1. Au2CuSb4 (#166): HSE06 hybrid DFT (remark: doubtful: the k-mesh, or the interpolation on it, may be too coarse) DOS near E_F (about ±0.2 eV) 0.340 states/eV per atom
2. V6MoRu (#123): DFT (PBEsol) DOS near E_F (about ±0.2 eV) 0.943 states/eV per atom
3. Hf5ZrC2P2 (#38), (100) in-plane biaxial strain of +3%, no out-of-plane cell relaxation: vdW-DF-C09 DOS near E_F (about ±0.2 eV) 0.390 states/eV per atom
4. Mn2AlIn (#123): DFT (PBEsol) DOS near E_F (about ±0.2 eV) 0.556 states/eV per atom, avg. Fermi velocity v_F 4.461 10⁵ m/s, degree of spin polarisation around E_F -37.31 %, Voigt–Reuss–Hill shear modulus 71.06 GPa, Hill-averaged Young's modulus 179.0 GPa, c11 205.9 GPa
5. Co6CuAu (P2/m): N12 DOS near E_F (about ±0.2 eV) 1.120 states/eV per atom, degree of spin polarisation around E_F -73.73 %, maximum spin magnetic moment on a single atom 1.592 μ_B
6. Tl2AsBi (#122), ε_biax = +2.4% in the (110) plane: DFT (PBEsol) DOS near E_F (about ±0.2 eV) 0.190 states/eV per atom, strain-induced change in total energy 7.132 meV per atom, average of the two in-plane principal stresses (tension taken as positive) 1.371 GPa
7. copper gallium telluride (#6), ε_biax = -0.8% in the (001) plane: r2SCAN+D3(BJ) DOS near E_F (about ±0.2 eV) 0.027 states/eV per atom, strain-induced change in total energy 0.890 meV per atom, average of the two in-plane principal stresses (tension taken as positive) -0.650 GPa
8. Ru3Ge (Fm-3m): r2SCAN meta-GGA DOS near E_F (about ±0.2 eV) 0.927 states/eV per atom, avg. Fermi velocity v_F 2.646 10⁵ m/s, degree of spin polarisation around E_F 25.35 %, maximum spin magnetic moment on a single atom 1.757 μ_B
9. VTa3C3Si (R3m): HSE06 hybrid DFT DOS near E_F (about ±0.2 eV) 0.419 states/eV per atom
10. SrMoPO2 (P4/mmm), at 12 GPa: optB86b-vdW+U DOS near E_F (about ±0.2 eV) 0.292 states/eV per atom
11. Ni2Se3 (#166): r2SCAN+rVV10 DOS near E_F (about ±0.2 eV) 0.421 states/eV per atom
12. Ca2NiAu3Ga4 (#115): TASK DOS near E_F (about ±0.2 eV) 0.387 states/eV per atom
13. B5PBi2Sb2 (I-4m2): r2SCAN meta-GGA DOS near E_F (about ±0.2 eV) 0.030 states/eV per atom
14. Ti3Mo3CN2 (#157): r2SCAN+D3(BJ)-ATM DOS near E_F (about ±0.2 eV) 0.388 states/eV per atom
15. BaNbS3 (#221), ε_biax = +1% in the (001) plane: r2SCAN meta-GGA DOS near E_F (about ±0.2 eV) 0.285 states/eV per atom, strain-induced change in total energy 2.235 meV per atom, average of the two in-plane principal stresses (tension taken as positive) 1.601 GPa
16. Ni2Ir4GaAl (P4/mmm): r2SCAN-L DOS near E_F (about ±0.2 eV) 0.824 states/eV per atom, degree of spin polarisation around E_F -54.07 %, maximum spin magnetic moment on a single atom 0.965 μ_B
17. ZrW2TiC4 (C2/m), +2.4% biaxial strain in the (001) plane, other dimensions held: DFT (PBEsol) DOS near E_F (about ±0.2 eV) 0.344 states/eV per atom, strain-induced change in total energy 27.74 meV per atom, average of the two in-plane principal stresses (tension taken as positive) 16.34 GPa
18. Y4SiSe3 (#139): r2SCAN+SOC DOS near E_F (about ±0.2 eV) 0.317 states/eV per atom
19. LuAgCuAl (F-43m): HSE06 hybrid DFT DOS near E_F (about ±0.2 eV) 0.270 states/eV per atom, avg. Fermi velocity v_F 8.679 10⁵ m/s
20. Zr3TaGe2 (#164): HSE12 DOS near E_F (about ±0.2 eV) 0.271 states/eV per atom
21. Sn3Ge (#122): rMS-RPBEl DOS near E_F (about ±0.2 eV) 0.505 states/eV per atom
22. Zr3In2Ga (P4/mmm): DFT (PBEsol) DOS near E_F (about ±0.2 eV) 0.713 states/eV per atom, Voigt–Reuss–Hill shear modulus 54.40 GPa, Hill-averaged Young's modulus 139.8 GPa, c11 176.7 GPa, c12 64.69 GPa, c13 81.80 GPa
23. CsZnBi (#129): r2SCAN+rVV10 DOS near E_F (about ±0.2 eV) 0.132 states/eV per atom
24. Ca2RuCoSn4 (#38): TASK DOS near E_F (about ±0.2 eV) 0.448 states/eV per atom
25. Cr2CdC (#160): DFT-LDA DOS near E_F (about ±0.2 eV) 1.028 states/eV per atom, avg. Fermi velocity v_F 2.059 10⁵ m/s, degree of spin polarisation around E_F 4.38 %, maximum spin magnetic moment on a single atom 0.412 μ_B
26. AuAgIn2 (#156), pressure: 1 GPa: DFT (PBEsol) DOS near E_F (about ±0.2 eV) 0.337 states/eV per atom
27. Mn2Ga2Si (#164), (0001) in-plane biaxial strain of -3%, no out-of-plane cell relaxation: MGGAC DOS near E_F (about ±0.2 eV) 0.410 states/eV per atom, degree of spin polarisation around E_F -17.91 %, maximum spin magnetic moment on a single atom 2.358 μ_B
28. Pt5Li (P4/mmm), on the lattice of Pt5Cu: HSE06 hybrid DFT DOS near E_F (about ±0.2 eV) 0.859 states/eV per atom, Voigt–Reuss–Hill shear modulus 52.67 GPa, Hill-averaged Young's modulus 139.7 GPa, c11 280.6 GPa, c12 100.1 GPa, c13 109.4 GPa
29. ZrSeTe (#12), uniaxial strain ε = +1.6% along [010]: TPSS DOS near E_F (about ±0.2 eV) 0.107 states/eV per atom
30. HfRu2Cu (P4/mmm), at 8 GPa: HSE06 hybrid DFT DOS near E_F (about ±0.2 eV) 0.600 states/eV per atom, avg. Fermi velocity v_F 7.132 10⁵ m/s
31. MnFe2Ni (#123): PBEsol+SOC (remark: doubtful) DOS near E_F (about ±0.2 eV) 1.086 states/eV per atom, maximum spin magnetic moment on a single atom 1.810 μ_B, maximum absolute local orbital moment 0.044 μ_B
32. MgGa6Al (P4/mmm): DFT-LDA DOS near E_F (about ±0.2 eV) 0.370 states/eV per atom